Compound, Case, Theory, Remark, Result
amorphous 1:3:6 indium-gallium-zinc oxide, "Ga atom (bonded to 4 O; 3.42 Å from the defect) at interstitial H (charge -1; as a hydroxyl; nearest metals Zn at 2.3 Å, Zn at 2.4 Å, Ga at 2.4 Å, Zn at 2.7 Å and Zn at 2.9 Å)", HSE06 on r2SCAN geometries, "such values missed their lab check; a learned potential made the glass; metals trap two of the electrons, and in HSE06 such forms are almost never as stable as charge +1", quadrupole coupling C_Q of ⁷¹Ga -19.9 MHz
amorphous 2:1:2 indium-gallium-zinc oxide, "Ga atom (neighbours O at 1.85, 1.89 and 1.94 Å; H at 1.54 Å; nearest metal Ga at 2.99 Å; 1.54 Å from the defect) at an O vacancy holding one H (charge +1; as H on metal; the missing O was bonded to 1 In and 2 Ga; nearest metals Ga at 2.1 Å, Ga at 2.4 Å, In at 2.7 Å, Zn at 3.2 Å and Zn at 3.2 Å)", DFT (r2SCAN), "such values missed their lab check; a learned potential made the glass; the sign means little, as η is near 1", quadrupole coupling C_Q of ⁷¹Ga -26.0 MHz; field-gradient asymmetry η 0.94
Ga2O3 with an amorphous structure, "Ga atom (bonded to 5 O; 3.18 Å from the defect) at interstitial H (charge -1; as H on metal; nearest metals Ga at 1.5 Å, Ga at 1.9 Å, Ga at 2.9 Å, Ga at 3.2 Å and Ga at 3.3 Å)", LAK on r2SCAN geometries, such values missed their lab check; a learned potential made the glass; usually not the lowest form at this charge, quadrupole coupling C_Q of ⁷¹Ga -20.1 MHz
amorphous In-Ga-Zn oxide (In:Ga:Zn = 3:1:2), "Ga atom (bonded to 4 O; 2.29 Å from the defect) at an O vacancy (charge +2; the missing O was bonded to 1 In, 2 Ga and 1 Zn; nearest metals Zn at 2.0 Å, In at 2.1 Å, Ga at 2.2 Å, Ga at 2.3 Å and In at 3.7 Å)", DFT (r2SCAN), such values missed their lab check; a learned potential made the glass; includes a lasting rearrangement of the glass, quadrupole coupling C_Q of ⁷¹Ga 29.8 MHz; field-gradient asymmetry η 0.12
amorphous InGaZnO4 of low density (5.53 g/cm³), "Ga atom (bonded to 4 O; 3.15 Å from the defect) at an O vacancy (charge 0; the missing O was bonded to 2 In, 1 Ga and 1 Zn; nearest metals Ga at 1.4 Å, Zn at 1.6 Å, In at 2.5 Å, In at 2.9 Å and Ga at 3.1 Å)", HSE06 on r2SCAN geometries, "such values missed their lab check; a learned potential made the glass; the sign means little, as η is near 1", quadrupole coupling C_Q of ⁷¹Ga -26.6 MHz
amorphous 2:2:1 indium-gallium-zinc oxide, "Ga atom (bonded to 4 O at 1.81 to 1.90 Å), defect-free, quenched sample 2", LAK on r2SCAN geometries, such values missed their lab check; a learned potential made the glass, quadrupole coupling C_Q of ⁷¹Ga 21.1 MHz
amorphous gallium-zinc oxide (5:1 Ga:Zn), "Ga atom (bonded to 4 O at 1.82 to 1.97 Å), defect-free, quenched sample 1", HSE06 on r2SCAN geometries, such values missed their lab check; a learned potential made the glass, quadrupole coupling C_Q of ⁷¹Ga 22.1 MHz
amorphous indium-gallium oxide (1:2 In:Ga), "Ga atom (neighbours O at 1.79, 1.80, 1.93 and 1.96 Å; nearest metal Ga at 3.05 Å; 2.15 Å from the defect) at an O vacancy (charge +2; the missing O was bonded to 1 In and 2 Ga; nearest metals In at 1.9 Å, Ga at 2.0 Å, Ga at 2.1 Å, In at 3.3 Å and In at 3.4 Å)", HSE06 on r2SCAN geometries, "such values missed their lab check; a learned potential made the glass; includes a lasting rearrangement of the glass; the sign means little, as η is near 1", quadrupole coupling C_Q of ⁷¹Ga 29.1 MHz; field-gradient asymmetry η 0.90
amorphous In-Ga-Zn oxide (In:Ga:Zn = 2:1:1), "Ga atom (bonded to 4 O; 3.65 Å from the defect) at an O vacancy (charge 0; the missing O was bonded to 3 In and 1 Ga; nearest metals In at 1.8 Å, Ga at 1.9 Å, In at 2.6 Å, In at 3.4 Å and In at 3.6 Å)", HSE06 on r2SCAN geometries, such values missed their lab check; a learned potential made the glass, quadrupole coupling C_Q of ⁷¹Ga 20.8 MHz
amorphous 4:2:3 indium-gallium-zinc oxide, "Ga atom (bonded to 4 O; 2.88 Å from the defect) at interstitial H (charge -1; as a hydroxyl; nearest metals In at 2.4 Å, In at 2.5 Å, Ga at 2.9 Å, Ga at 2.9 Å and In at 3.1 Å)", LAK on r2SCAN geometries, "such values missed their lab check; a learned potential made the glass; it may ionize in a larger cell; metals trap two of the electrons, and in HSE06 such forms are almost never as stable as charge +1; includes a lasting rearrangement of the glass", quadrupole coupling C_Q of ⁷¹Ga 21.9 MHz
amorphous gallium-zinc oxide (1:2 Ga:Zn), "Ga atom (with a share of the trapped electrons; neighbours O at 1.82, 1.96 and 1.97 Å; nearest metal Ga at 2.42 Å; 1.64 Å from the defect) at an O vacancy (charge 0; the missing O was bonded to 2 Ga and 2 Zn; nearest metals Ga at 1.6 Å, Ga at 1.7 Å, Zn at 2.6 Å, Zn at 2.8 Å and Zn at 3.3 Å)", HSE06 on r2SCAN geometries, "such values missed their lab check; a learned potential made the glass; includes a lasting rearrangement of the glass; the sign means little, as η is near 1", quadrupole coupling C_Q of ⁷¹Ga -21.0 MHz; field-gradient asymmetry η 0.93
amorphous In-Ga oxide (In:Ga = 1:1), "Ga atom (bonded to 4 O; 3.66 Å from the defect) at an O vacancy holding two H (charge 0; as two H on metals; the missing O was bonded to 1 In and 2 Ga; nearest metals Ga at 1.9 Å, Ga at 2.0 Å, In at 2.2 Å, In at 3.2 Å and Ga at 3.2 Å)", HSE06 on r2SCAN geometries, such values missed their lab check; a learned potential made the glass, quadrupole coupling C_Q of ⁷¹Ga -9.5 MHz
amorphous 1:4:1 indium-gallium-zinc oxide, "Ga atom (with a share of the trapped electrons; neighbours O at 1.87, 1.89 and 1.93 Å; nearest metal In at 2.60 Å; 3.46 Å from the defect) at interstitial H (charge -1; as a hydroxyl; nearest metals Ga at 2.4 Å, Ga at 2.4 Å, Ga at 2.5 Å, In at 2.7 Å and In at 2.9 Å)", LAK on r2SCAN geometries, "such values missed their lab check; a learned potential made the glass; metals trap two of the electrons, and in HSE06 such forms are almost never as stable as charge +1; includes a lasting rearrangement of the glass", quadrupole coupling C_Q of ⁷¹Ga 21.0 MHz; field-gradient asymmetry η 0.59
amorphous 3:1:1 indium-gallium-zinc oxide, "Ga atom (with a share of the trapped electrons; neighbours O at 1.87, 1.87 and 1.92 Å; nearest metal Zn at 2.33 Å; 3.32 Å from the defect) at interstitial H (charge -1; as a hydroxyl; nearest metals In at 2.6 Å, In at 2.6 Å, In at 3.2 Å, Ga at 3.3 Å and Zn at 3.7 Å)", HSE06 on r2SCAN geometries, "such values missed their lab check; a learned potential made the glass; metals trap two of the electrons, and in HSE06 such forms are almost never as stable as charge +1", quadrupole coupling C_Q of ⁷¹Ga -26.6 MHz; field-gradient asymmetry η 0.42
amorphous In-Ga oxide (In:Ga = 2:1), "Ga atom (bonded to 5 O; 3.36 Å from the defect) at interstitial H (charge +1; as a hydroxyl; nearest metals In at 2.6 Å, In at 2.6 Å, In at 2.9 Å, In at 3.2 Å and Ga at 3.4 Å)", DFT (r2SCAN), such values missed their lab check; a learned potential made the glass, quadrupole coupling C_Q of ⁷¹Ga 8.7 MHz; field-gradient asymmetry η 0.10
amorphous 5:1:6 indium-gallium-zinc oxide, "Ga atom (neighbours O at 1.82, 1.82 and 1.82 Å; H at 1.66 Å; nearest metal Zn at 3.10 Å; 1.66 Å from the defect) at an O vacancy holding two H (charge 0; as two H on metals; the missing O was bonded to 2 In and 1 Ga; nearest metals Ga at 1.8 Å, In at 2.1 Å, Zn at 3.0 Å, In at 3.2 Å and Zn at 3.4 Å)", LAK on r2SCAN geometries, "such values missed their lab check; a learned potential made the glass; includes a lasting rearrangement of the glass; the sign means little, as η is near 1", quadrupole coupling C_Q of ⁷¹Ga 13.8 MHz; field-gradient asymmetry η 0.94